| Compound | System | Theory | Remark | Result |
|---|---|---|---|---|
| reaction Sc(Me-amd)(Cp)* → Sc(Cp)* + Me-amd* on Sc/Si-terminated ScSi(010) (axes c < a < b) | Me-amd: N,N'-dimethylacetamidinate | rev-vdW-DF2 | this method missed its lab check | activation barrier from the adsorbed reactant 1.98 eV |
| the reaction Rh(Me-amd)(CO)2* → Rh(Me-amd)(CO)* + CO* on Rh(111) precovered with 23.5 B per nm² | 1.57 nm² cell, Me-amd: N,N'-dimethylacetamidinate | optB88-vdW//rev-vdW-DF2 | the same calculation in rev-vdW-DF2 missed its lab check on clean surfaces' barriers; the surface itself rearranges; an adsorbed state may be short-lived; the layer has a lower arrangement that the search missed; the search may have missed a lower arrangement of the layer | activation barrier from the adsorbed reactant 1.40 eV |
| reaction Ir(C2H4)2(acac)* → Ir(C2H4)2* + acac* on Ir(111) precovered with 23.0 B per nm² | 1.61 nm² cell, acac: acetylacetonate | RPBE//rev-vdW-DF2 | the layer has a lower arrangement that the search missed; the barrier may be too high, as the path starts above the reactants' lowest state; the search may have missed a lower arrangement of the layer; the saddle is mainly another motion than the bond's breaking | activation barrier from the adsorbed reactant 0.34 eV; energy of the transition state relative to the gas-phase reactant -0.15 eV |
| loss of one Br atom from adsorbed SiH₃Br to the Mo(110) surface, leaving SiH₃* and Br* | - | RPBE//rev-vdW-DF2 | the path may rise further; it probably has a faster way to split; only an estimate, as no saddle converged | activation barrier from the adsorbed reactant 0.17 eV; energy of the transition state relative to the gas-phase reactant -1.67 eV |
| dissociation of adsorbed MoCl₅ into MoCl₄* and Cl* on Si-terminated MoSi₂(112) (tetragonal phase) bearing 6.5 CH₃ per nm² | slab cell with a surface area of 1.24 nm² | rev-vdW-DF2 | this method missed its lab check on clean surfaces' barriers; the surface itself rearranges; includes a transfer of charge that depends on the cell, and is probably overstated; it may split as it lands; the layer has a lower arrangement that the search missed; may include a further rebuilding of the surface | activation barrier from the adsorbed reactant 0.59 eV |
| CH₃CH(CH₃)OH* → CH₃C(CH₃)OH* + H* on Ru(0001) precovered with 0.6 cymene nm⁻² | 1.59 nm² cell, cymene: p-cymene | RPBE//rev-vdW-DF2 | the reactant is unbound in this method, so this means little | activation barrier from the adsorbed reactant 1.18 eV |
| reaction PtO(MeCp)* → PtO* + (MeCp)* on Pt(111) | - | RPBE//rev-vdW-DF2 | an adsorbate's ring lies on the surface, and has nearly left its metal; the barrier may be far too high, as the path may not begin at the reactant's lowest pose | activation barrier from the adsorbed reactant 0.45 eV |
| the reaction Hf(NH)Br* → HfBr* + NH* on Hf/N-terminated HfN(100) | - | RPBE//rev-vdW-DF2 | - | activation barrier from the adsorbed reactant 2.72 eV |
| HCN* → CH* + N* step on the (101) face of Al/Cu-terminated θ-CuAl₂ | - | r2SCAN+rVV10//rev-vdW-DF2 | the same calculation in rev-vdW-DF2 missed its lab check; the surface itself rearranges | activation barrier from the adsorbed reactant 0.85 eV; energy of the transition state relative to the gas-phase reactant -0.70 eV |
| splitting of surface-bound HCN into surface-bound CH and N on the Al/Co-terminated (110) face of CoAl already carrying 14.3 adsorbed aluminum atoms per square nanometer | slab cell with a surface area of 0.91 nm² | rev-vdW-DF2 | this method missed its lab check on clean surfaces' barriers | activation barrier from the adsorbed reactant 0.89 eV; energy of the transition state relative to the gas-phase reactant -0.81 eV; energy of the transition state less that on the clean surface, both relative to the gas -0.13 eV |
| the reaction Si3H8* → SiH3SiH2* + SiH3* on Si-terminated Mo3Si(110) precovered with 8.9 Cl per nm² | 1.35 nm² cell | r2SCAN+rVV10//rev-vdW-DF2 | the same calculation in rev-vdW-DF2 missed its lab check on clean surfaces' barriers; the layer rearranges into a higher form than its reference, and a lower one may exist; DFT didn't follow the whole path | activation barrier from the adsorbed reactant 2.42 eV; reverse activation barrier from the separately adsorbed products 0.90 eV; energy of the transition state relative to the gas-phase reactant 1.97 eV |
| reaction Al(N(CH₃)₂)2(EtCp)* → Al(N(CH₃)₂)(EtCp)* + N(CH₃)₂* on Al-terminated RuAl(100) | - | rev-vdW-DF2 | this method missed its lab check; an adsorbate's ring lies on the surface, and has nearly left its metal | activation barrier from the adsorbed reactant 0.91 eV |
| the reaction AlBr* → Al* + Br* on Al-terminated D023-ZrAl3(110) | - | RPBE//rev-vdW-DF2 | - | activation barrier from the adsorbed reactant 0.32 eV; energy of the transition state relative to the gas-phase reactant -1.33 eV |
| reaction Pt(CH2CHCH2)2* → Pt(CH2CHCH2)* + CH2CHCH2* on Si-terminated PtSi(011) (axes b < a < c) precovered with 5.7 Cl per nm² | slab cell with a surface area of 1.58 nm² | optB88-vdW//rev-vdW-DF2 | the same calculation in rev-vdW-DF2 missed its lab check on clean surfaces' barriers; the saddle is mainly another motion than the bond's breaking | activation barrier from the adsorbed reactant 0.33 eV; energy of the transition state relative to the gas-phase reactant -0.43 eV; energy of the transition state less that on the clean surface, both relative to the gas 2.99 eV |
| the reaction Al(hfac)I2* → AlI2* + hfac* on Al/Cu-terminated η2-CuAl(001) (axes b < c < a) | hfac: hexafluoroacetylacetonate | RPBE//rev-vdW-DF2 | DFT didn't follow the whole path | activation barrier from the adsorbed reactant 0.37 eV; energy of the transition state relative to the gas-phase reactant -0.42 eV |
| cyclo[CH(SiCl₃)CHCHCHCH]* ⟶ (Cp)* + SiCl₃* on Mo₅Si₃(110) with Si termination | - | r2SCAN+rVV10//rev-vdW-DF2 | the same calculation in rev-vdW-DF2 missed its lab check | activation barrier from the adsorbed reactant 2.16 eV; energy of the transition state relative to the gas-phase reactant 0.33 eV |
| loss of one Cl atom from adsorbed SiCl₂CH₃ to the Co/Si-terminated CoSi₂(110) surface, leaving SiClCH₃* and Cl* | - | optB88-vdW//rev-vdW-DF2 | the same calculation in rev-vdW-DF2 missed its lab check | activation barrier from the adsorbed reactant 0.21 eV |
| surface reaction CH₃CH₂CH₃* → CH₃CH₂CH₂* + H* over ZrSi₂(021), Si-terminated, axes c < a < b | - | RPBE//rev-vdW-DF2 | the barrier may be too low, as DFT didn't follow the whole path; the reactant is unbound in this method, so this means little | activation barrier from the adsorbed reactant 1.55 eV |
| the reaction Ni(C2H4)Cl* → NiCl* + C2H4* on Al-terminated NiAl(100) | - | r2SCAN+rVV10//rev-vdW-DF2 | the same calculation in rev-vdW-DF2 missed its lab check | activation barrier from the adsorbed reactant 0.65 eV |
| reaction Al(CH3CH(CH2)CH3)3* → Al(CH3CH(CH2)CH3)2* + CH3CH(CH2)CH3* on Al/Sc-terminated Al3Sc(111) precovered with 2.5 (Cp) per nm² | slab cell with a surface area of 2.03 nm² | optB88-vdW//rev-vdW-DF2 | the same calculation in rev-vdW-DF2 missed its lab check on clean surfaces' barriers; the surface itself rearranges | activation barrier from the adsorbed reactant 0.98 eV |
| surface reaction SiH₂Cl₂_ad → SiHCl₂_ad + H_ad on Si-terminated WSi₂(112) (tetragonal phase) in the presence of 14.5 coadsorbed O per nm² | slab cell with a surface area of 1.24 nm² | RPBE//rev-vdW-DF2 | the surface itself rearranges; it may split as it lands; the layer has a lower arrangement that the search missed; the barrier may be too high, as the path starts above the reactants' lowest state; the layer rearranges into a higher form than its reference, and a lower one may exist; may include a further rebuilding of the surface; the reactant is unbound in this method, so this means little | activation barrier from the adsorbed reactant 2.83 eV |
| splitting of surface-bound SiH₃N(CH₃)₂ into surface-bound SiH₂N(CH₃)₂ and H on the Ni/Si-terminated (111) face of NiSi already carrying 8.6 CO adsorbates per square nanometer | slab cell with a surface area of 1.16 nm² | r2SCAN+rVV10//rev-vdW-DF2 | the same calculation in rev-vdW-DF2 missed its lab check on clean surfaces' barriers; the surface itself rearranges; the barrier may be too high, as the path starts above the reactants' lowest state; the layer rearranges into a higher form than its reference, and a lower one may exist | activation barrier from the adsorbed reactant 0.97 eV |
| reaction Ti(N(CH3)2)3(Cp)* → Ti(N(CH3)2)2(Cp)* + N(CH3)2* on N/Ti-terminated TiN(100) | - | r2SCAN+rVV10//rev-vdW-DF2 | the same calculation in rev-vdW-DF2 missed its lab check | activation barrier from the adsorbed reactant 1.44 eV |
| TaN(10-11) surface reaction Ta(CH₃O)₄(NH)* → Ta(CH₃O)₄N* + H* (ε phase, N-terminated slab) | - | r2SCAN+rVV10//rev-vdW-DF2 | the same calculation in rev-vdW-DF2 missed its lab check | activation barrier from the adsorbed reactant 0.95 eV |